Task: estimate the PBEsol on HSE06 geometries result for a B–N defect pair (B_N–N_B) in h-BN (at the measured lattice, charge -1, spin 1/2, about C1 symmetry, nucleus: B with 2 N at 1.44 to 1.49 Å and 1 B at 1.60 Å, with the most spin) (remark: this charge is never the stable one).
Answer: isotropic ¹¹B hyperfine coupling constant 0.65 MHz, A_dip(¹¹B) (A∥ = A_iso + 2A_dip) 15.9 MHz, e²qQ/h for ¹¹B 2.84 MHz and Voronoi spin population of the atom 0.240 electrons